Computed values

Q: What does PBEsol + Boltzmann transport with a constant mean free path give for MgCu₄In [F4̄3m] (DFT-r2SCAN optimised crystal structure) (remark: not checked against measurements)?
A: The transverse orbital magnetoresistance Δρ/ρ (averaged over three axes, with field times mean free path at 100 T nm) is 1.6 %, the transverse orbital magnetoresistance Δρ/ρ (averaged over three axes, with field times mean free path at 1000 T nm) is 45 %, the longitudinal orbital magnetoresistance Δρ/ρ (averaged over three axes, with field times mean free path at 100 T nm) is 0.89 % and the longitudinal orbital magnetoresistance Δρ/ρ (averaged over three axes, with field times mean free path at 1000 T nm) is 22 %.

Q: What does r2SCAN + Boltzmann transport with a constant mean free path give for ThCr2Si2-type BaRu₂As₂ (DFT-r2SCAN optimised crystal structure) (remark: not checked against measurements)?
A: The transverse orbital magnetoresistance Δρ/ρ (averaged over three axes, with field times mean free path at 100 T nm) is 0.43 %, the transverse orbital magnetoresistance Δρ/ρ (averaged over three axes, with field times mean free path at 1000 T nm) is 24 %, the longitudinal orbital magnetoresistance Δρ/ρ (averaged over three axes, with field times mean free path at 100 T nm) is 0.14 % and the longitudinal orbital magnetoresistance Δρ/ρ (averaged over three axes, with field times mean free path at 1000 T nm) is 4.7 %.

Task: estimate the LAK + Boltzmann transport with a constant mean free path result for Lu2MgGe2 [P4/mbm] (r2SCAN structure) (remark: not checked against measurements).
Answer: transverse orbital magnetoresistance Δρ/ρ (averaged over three axes, with field times mean free path at 100 T nm) 2.2 %, transverse orbital magnetoresistance Δρ/ρ (averaged over three axes, with field times mean free path at 1000 T nm) 62 %, longitudinal orbital magnetoresistance Δρ/ρ (averaged over three axes, with field times mean free path at 100 T nm) 1.1 % and longitudinal orbital magnetoresistance Δρ/ρ (averaged over three axes, with field times mean free path at 1000 T nm) 19 %

Q: What does PBEsol + Boltzmann transport with a constant mean free path give for CaZnSn [P63mc] (r2SCAN structure) (remark: not checked against measurements)?
A: The transverse orbital magnetoresistance Δρ/ρ (averaged over three axes, with field times mean free path at 100 T nm) is 1.7 %, the transverse orbital magnetoresistance Δρ/ρ (averaged over three axes, with field times mean free path at 1000 T nm) is 87 %, the longitudinal orbital magnetoresistance Δρ/ρ (averaged over three axes, with field times mean free path at 100 T nm) is 0.23 % and the longitudinal orbital magnetoresistance Δρ/ρ (averaged over three axes, with field times mean free path at 1000 T nm) is 5.5 %.

Task: estimate the LAK + Boltzmann transport with a constant mean free path result for Li₂AgIn [F4̄3m] (DFT-r2SCAN optimised crystal structure) (remark: not checked against measurements).
Answer: transverse orbital magnetoresistance Δρ/ρ (averaged over three axes, with field times mean free path at 100 T nm) 0.49 %, transverse orbital magnetoresistance Δρ/ρ (averaged over three axes, with field times mean free path at 1000 T nm) 18 %, longitudinal orbital magnetoresistance Δρ/ρ (averaged over three axes, with field times mean free path at 100 T nm) 0.28 % and longitudinal orbital magnetoresistance Δρ/ρ (averaged over three axes, with field times mean free path at 1000 T nm) 9.3 %

Q: What does LAK + Boltzmann transport with a constant mean free path give for La₃HfBi₅ [P6₃/mcm] (DFT-r2SCAN optimised crystal structure) (remark: not checked against measurements; without dispersion, so weakly bound layers or chains may lie too far apart)?
A: The transverse orbital magnetoresistance Δρ/ρ (averaged over three axes, with field times mean free path at 100 T nm) is 2.7 %, the transverse orbital magnetoresistance Δρ/ρ (averaged over three axes, with field times mean free path at 1000 T nm) is 44 %, the longitudinal orbital magnetoresistance Δρ/ρ (averaged over three axes, with field times mean free path at 100 T nm) is 1.9 % and the longitudinal orbital magnetoresistance Δρ/ρ (averaged over three axes, with field times mean free path at 1000 T nm) is 22 %.

Q: What does HSE06 + Boltzmann transport with a constant mean free path give for MgZn2-type ScRu₂ (DFT-r2SCAN optimised crystal structure) (remark: not checked against measurements)?
A: The transverse orbital magnetoresistance Δρ/ρ (averaged over three axes, with field times mean free path at 100 T nm) is 2.3 %, the transverse orbital magnetoresistance Δρ/ρ (averaged over three axes, with field times mean free path at 1000 T nm) is 56 %, the longitudinal orbital magnetoresistance Δρ/ρ (averaged over three axes, with field times mean free path at 100 T nm) is 1.0 % and the longitudinal orbital magnetoresistance Δρ/ρ (averaged over three axes, with field times mean free path at 1000 T nm) is 18 %.

Task: estimate the LAK + Boltzmann transport with a constant mean free path result for hexagonal Cu₃P (DFT-r2SCAN optimised crystal structure) (remark: not checked against measurements).
Answer: transverse orbital magnetoresistance Δρ/ρ (averaged over three axes, with field times mean free path at 100 T nm) 7.3 %, transverse orbital magnetoresistance Δρ/ρ (averaged over three axes, with field times mean free path at 1000 T nm) 140 %, longitudinal orbital magnetoresistance Δρ/ρ (averaged over three axes, with field times mean free path at 100 T nm) 4.1 % and longitudinal orbital magnetoresistance Δρ/ρ (averaged over three axes, with field times mean free path at 1000 T nm) 37 %